Computed values

According to revPBE, Hf2Sn2S3Te3Se2 (Pm) (remark: doubtful: it includes the strain energy of another functional's geometry) has an energy of mixing from Hf2Sn2S3Se5 and Hf2Sn2S3Te5 in the Pm structure of 5.983 meV/atom.